Simulation summary

compound, theory, result
Pmn2_1 Cu2ZnSiS4(010)/R-3m Bi2Te2S(0001) interface, r2SCAN+rVV10 with HSE06 band edges, valence band discontinuity ΔEv (positive if higher in Cu2ZnSiS4) -0.413 eV; conduction band discontinuity ΔEc (positive if higher in Cu2ZnSiS4) 2.05 eV
Pnma GeS(100)/Pnma BiF3(100) interface, r2SCAN+rVV10 with HSE06 band edges, valence band discontinuity ΔEv (positive if higher in GeS) 3.03 eV